compound; space group; case; method; remark; result
N2O adsorbed on Ru(0001) precovered with 1.3 cod per nm²; -; 1.59 nm² cell, cod: 1,5-cyclooctadiene; rev-vdW-DF2; -; "d(N_ads–Ru_surf), shortest 2.00 Å; d(O_ads–Ru_surf), shortest 2.10 Å; N-N bond length of the adsorbed species 1.38 Å; N-O bond length of the adsorbed species 1.39 Å"
unsupported (111) nanosheet comprising 6 cationic layers of orthorhombic Pca21-HfO₂; -; polar axis c, with 1 × (OH⁻ added on the positive face and H⁺ added on the negative face), doped with 2 N for O and 1 O vacancy per 45 Å² cell, dopants in the outermost cation layer at the polarization's negative face; PBEsol on r²SCAN+rVV10 geometries; "not checked against measurements; includes a lasting rearrangement of the host"; energy of solution of nitrogen from NH₃, releasing H₂O 2.254 eV per N
gaseous Te(SH); -; name: (sulfanyl)tellurium; binary-encounter-Bethe (BEB) theory on G0W0 levels//ωB97X-D3(BJ); not checked against measurements; "k_iz (Maxwellian, T_e = 2 eV) 8e-16 m³/s; k_iz (Maxwellian, T_e = 3 eV) 4.9e-15 m³/s; k_iz (Maxwellian, T_e = 5 eV) 2.4e-14 m³/s; k_iz (Maxwellian, T_e = 10 eV) 9.6e-14 m³/s"
4H-SiC; P63mc; Be on Si's site, 4H polytype, charge -2, C3v symmetry, local vibrational mode: the highest of 3, mostly of atoms other than the defect's Be, in a phonon gap; PBEsol at r²SCAN's lattice; its lab check passed, but had no case like this; harm. freq. 686 cm-1
Ge(001)-(2×1):Cl; -; "reaction Sn (second layer) + Ge (top layer) → Sn (top layer) + Ge (second layer) (direct exchange between the top two layers; the two bonded atoms swap places directly, with no adatom or vacancy to help), surface cell area 2.56 nm²"; transition-state theory on rev-vdW-DF2//r²SCAN+rVV10; "not checked against measurements; a structure isn't fully relaxed"; "common logarithm of the reaction rate constant over the barrier (s⁻¹) at T = 300 °C 1.3; common logarithm of the reaction rate constant over the barrier (s⁻¹) at T = 400 °C 3.2; common logarithm of the reaction rate constant over the barrier (s⁻¹) at T = 500 °C 4.6"
α-cristobalite SiO₂(101) surface with 4.9 single silanol groups per nm²; -; band of the O-H stretch of OH bonded to Si (one mode per cell) at the reacting site after the step O-HfI3* + NH3 → O-HfI2(NH2)* + HI (earlier: HfI4 binds at O-H and loses I as HI), 1.6 nm² supercell; rev-vdW-DF2; the product may have lower forms; mean bond length ⟨r⟩ of the stretching bonds 0.972 Å
O₂* on Al-terminated Ni₂Al₃(10-11); -; -; rev-vdW-DF2; some starts fell apart, so it may be short-lived; "d(O_ads–Al_surf), shortest 1.85 Å; O-O bond length of the adsorbed species 1.53 Å"
TaN; P-62m, No. 189; sodium dopant on a tantalum site (Na_Ta), most favorable crystallographically distinct site, rich conditions limited only by the pure elements or spontaneous vacancies, no other intermetallics or compounds included; r²SCAN; "not checked against measurements; may not be converged with the cell's size"; "defect formation energy of dissolved Na, Ta-rich chemical potentials, bulk Na reference 1.93 eV; defect formation energy of dissolved Na, N-rich chemical potentials, bulk Na reference -0.77 eV"
2H-WSe₂ (P63/mmc) with a substitutional O_Se density of 6.7×10²⁰ cm⁻³ (2.08% of the Se sublattice); -; bulk layered structure, periodically repeated neutral impurities, r2SCAN+rVV10 lattice of the pure host, spin-orbit coupling not included; r²SCAN on r²SCAN+rVV10 geometries; not checked against measurements; "doped-to-undoped conduction band velocity ratio at the filling level for one electron per dopant, corrected for supercell band folding 0.96; spectral weight of the unfolded conduction band at the level corresponding to one electron per dopant 91 %; site-projected CB weight on O (at the filling level for 1 electron/dopant) 0.2 %; site-projected conduction-band weight (replaced atom, before doping, at the level reached with one electron per dopant) 0.5 %"
CuZn; Pm-3m, No. 221; pure shear stress on the (110) plane in the [1-11] direction; r²SCAN; -; minimum acoustic wave modulus ρv_min² (5.2% shear strain) 4.2 GPa
a-GaZnO (Ga:Zn = 1:1); -; "O atom (bonded to 3 Ga; 3.64 Å from the defect) at interstitial H (charge -1; as a hydroxyl; nearest metals Zn at 2.5 Å, Ga at 2.5 Å, Zn at 2.5 Å, Ga at 2.6 Å and Ga at 3.0 Å)"; r²SCAN; "such values missed their lab check; a learned potential made the glass; metals trap two of the electrons; includes a lasting rearrangement of the glass"; "C_Q(¹⁷O) 5.32 MHz; EFG asymmetry parameter η 0.14"
polar orthorhombic (Pca21) HfO2 with Ca on 3.12% of the cation sites and Ta on 6.25% of the cation sites; -; stress-free, one quasi-random Hf29Ta2CaO64 cell; LDA; not checked against measurements; "lattice constant a 5.183 Å; unit-cell dimension along the b axis 4.976 Å; unit-cell dimension along the c axis 4.999 Å"
reaction of TaI₅ with HBr to form TaBrI₄ and HI in the gas phase; -; -; r²SCAN-D4//ωB97X-D3(BJ); the same calculation in ωB97M-V missed its lab check on activation energies; Δ‡H at 298 K (singlet PES, referenced to separated reactants) 2.5 kJ mol⁻¹
RuAl; Pm-3m, No. 221; Cl adatom on the (110) surface, (5 4 -1) vicinal without reconstruction, 10.9 Å wide terraces separated by steps running along [1-11], Cl–Cl spacing 10.3 Å parallel to the steps; GGA-PBEsol; the same calculation in r2SCAN+rVV10 missed its lab check; "step binding energy (most stable step site vs. most stable terrace site, positive if the step is favored) 0.23 eV; change in step energy per unit length on moving Cl from the terrace to the step -22 meV/Å; log10 of the step-to-terrace site occupancy ratio (most stable site of each, dilute Boltzmann estimate at 25 °C) 3.9; log10 of the step-to-terrace site occupancy ratio (most stable site of each, dilute Boltzmann estimate at 200 °C) 2.4; log10 of the step-to-terrace site occupancy ratio (most stable site of each, dilute Boltzmann estimate at 400 °C) 1.7"
gas-phase dissociative ionization e⁻ + Y(EtCp) → Y⁺ + EtCp + 2 e⁻; -; -; CCSD(T)//ωB97X-D3(BJ); "not checked against measurements; a ground state's spin is unsure"; thermochemical threshold E_th(0 K) 10.35 eV
a-Al₂O₃ terminated by OH at an areal density of 7.2 nm⁻²; -; "band of the bend of OH bonded to three Al (the lower in wavenumber of 2 such; one mode per cell) at the reacting site before the step O-H* + HfCl4 → O-HfCl3* + HCl, 1.1 nm² supercell"; rev-vdW-DF2; "not checked against measurements; one small patch, and a learned potential made the glass; other bonds also changed, which the equation doesn't show"; infrared intensity I_⊥ (per cell, field perpendicular to the surface plane) 16 km/mol
monoclinic ZrO₂; -; magnesium dopant on a zirconium site (Mg_Zr), overall spin moment 1 μB when the defect charge is +1, 0 μB when it is 0; HISS; "the same atoms are lower as another defect; the host also self-traps holes; such values missed their lab check"; optical ionization energy (vertical) for hole detrapping from charge +1 2.94 eV
a-InGaO (In:Ga = 1:2); -; "O atom (bonded to 3 In and 1 Ga; 3.56 Å from the defect) at interstitial H (charge -1; as H on metal; nearest metals Ga at 1.7 Å, In at 2.1 Å, Ga at 2.5 Å, Ga at 3.1 Å and Ga at 3.4 Å)"; r²SCAN; "not checked against measurements; a learned potential made the glass; usually not the lowest form at this charge; without the cell's charged background, about 0.2 eV higher per unit of positive charge; with the core hole its sign may differ"; "initial-state ΔBE(O 1s) vs. the O mean in the defect-free film -0.01 eV; O 1s BE shift (initial state only, same atom, defective minus pristine) -0.03 eV"
a-GaZnO (Ga:Zn = 5:1); -; "Ga atom (bonded to 5 O; to 4 O without the defect; 3.61 Å from the defect) at interstitial H (charge +1; as a hydroxyl; nearest metals Ga at 2.3 Å, Ga at 2.4 Å, Ga at 2.7 Å, Ga at 2.9 Å and Ga at 3.1 Å)"; LAK on r²SCAN geometries; "such values missed their lab check; a learned potential made the glass"; ⁷¹Ga quadrupole coupling C_Q (eQV_zz/h) -17.2 MHz
adsorbate-free Si(001)-(2x1); -; "band of the rock of SiH2 bonded to C and Ge (mixed with the rock of CH3 bonded to Si; one mode per cell) at the reacting site after the step SiH3CH3(g) → SiH2CH3* + H* (at neighbouring atoms of two dimers in one row (bare Ge and bare Ge)), 2.4 nm² supercell"; r²SCAN+rVV10; "not checked against measurements; the product may have lower forms"; infrared intensity I_⊥ (per cell, field perpendicular to the surface plane) 0.0 km/mol
interstitial C near the SiO₂/4H-SiC interfaces on both polar faces (model 3); -; 5.0 Å into amorphous SiO₂ from interface 2 (C face, (000-1), of 4H-SiC), bonded to 1 O + 1 Si at charge +2 and to 1 O + 2 Si at charge -2; HISS; "one site in one model; includes a wider rearrangement of the stack; the defect moves or rebonds away from this site; the same calculation in HSE06 missed its lab check"; effective correlation energy U (negative for negative-U behavior), charge state -1 1.16 eV
rutile TiO2; P42/mnm; Ir on Ti's site, charge +3, spin 1, about D2h symmetry, nucleus: Ti with 6 O at 1.91 to 2.09 Å, 3.65 Å from the atom with the most spin, mean of 4 alike; r²SCAN on HSE06 geometries; "hardly checked against measurements for such a metal; the ground state is unsure; in a test radical the isotropic part was over 25% off the all-electron value"; "⁴⁷Ti Fermi contact term a_iso -0.82 MHz; axial component of the ⁴⁷Ti hyperfine tensor, (A∥ − a_iso)/2 -0.18 MHz"
monoclinic Ga₂O₃; -; nitrogen–hydrogen complex (N_O–Hᵢ), O site with Ga coordination number 3 and average bond distance 1.91 Å, supercell moment 1 μB for charge +3, 0 μB for charge +2, metastable atomic arrangement for charge +2; HSE; "the pair isn't bound at some charges; such values missed their lab check"; full width at half maximum of the emission band at 0 K for electron capture at charge +3 0.52 eV
Ga dangling bond with three N back-bonds plus an added O atom near the interface between SiO₂ and the polar faces of Al₀.₂₅Ga₀.₇₅N; -; site in Al₀.₂₅Ga₀.₇₅N, distance to interface 1 = 0.6 Å, Al₀.₂₅Ga₀.₇₅N(0001) metal face next to SiO₂; HSE; "one site in one model; a metastable level; a lower structure may be missing; the passivant also bonds to other atoms; the passivant doesn't stay bonded at the defect; the defect moves or rebonds away from this site; this method missed its lab check"; ε(+1/0) − E_VBM, Al₀.₂₅Ga₀.₇₅N 1.57 eV
hexagonal La₂O₃; -; copper dopant on a lanthanum site (Cu_La), charge +1, spin 1/2, about C1 symmetry, nucleus: O with 4 La at 2.37 to 2.45 Å, 2.92 Å from the atom with the most spin; PBEsol on HSE06 geometries; a lower, rearranged state exists; "isotropic part of the ¹⁷O hyperfine tensor -2.83 MHz; anisotropic part b of the ¹⁷O hyperfine interaction (A∥ = a_iso + 2b) -8.98 MHz; ¹⁷O quadrupolar coupling constant C_Q -1.22 MHz; Voronoi spin population of the atom 0.057 electrons"
ordered Sc₀.₁₂₅Al₀.₈₇₅N; Cm, No. 8; manganese dopant on a scandium site (Mn_Sc), chemically ordered alloy; DD-RSH-CAM; -; "shortest Mn–N separation, defect charge +3 1.87 Å; Mn off-site displacement, q = +3 0.02 Å; shortest Mn–N separation, defect charge +2 1.87 Å; Mn off-site displacement, q = +2 0.03 Å; shortest Mn–N separation, defect charge +1 1.90 Å; Mn off-site displacement, q = +1 0.02 Å"
amorphous Ga-Zn oxide (Ga:Zn = 1:2); -; "Zn atom (bonded to 4 O; 3.48 Å from the defect) at an O vacancy with one H 3.9 Å away (charge -1; as H on metal; the missing O was bonded to 4 Zn; the metals nearest to the vacant site are Zn at 1.6 Å, Zn at 1.8 Å, Zn at 1.9 Å, Zn at 2.1 Å and Zn at 2.9 Å)"; HSE06 on r²SCAN geometries; "such values missed their lab check; a learned potential made the glass; it may ionize in a larger cell; metals trap two of the electrons, and in HSE06 such forms are almost never as stable as charge +1"; C_Q (e²qQ/h) of ⁶⁷Zn 9.4 MHz
ordered Mg₀.₇₅Cd₀.₂₅Te; P-43m, No. 215; iridium dopant on a cadmium site (Ir_Cd), chemically ordered alloy; DD-RSH-CAM; -; minimum stable charge state -1 e
a-InZnO (In:Zn = 1:5); -; "O atom (bonded to 4 Zn; 3.11 Å from the defect) at an O vacancy holding one H (charge +1; as H on metal; the missing O was bonded to 1 In and 3 Zn; nearest metals Zn at 2.0 Å, Zn at 2.2 Å, In at 2.6 Å, Zn at 2.7 Å and Zn at 3.2 Å)"; r²SCAN; "such values missed their lab check; a learned potential made the glass"; "C_Q(¹⁷O) -2.62 MHz; EFG asymmetry parameter η 0.45"
gaseous Mn(OH)(hfac)⁺; -; quintet, cation of: (hexafluoroacetylacetonato)(hydroxo)manganese; ωB97X-D3(BJ); -; zero-point vibrational energy 2.216 eV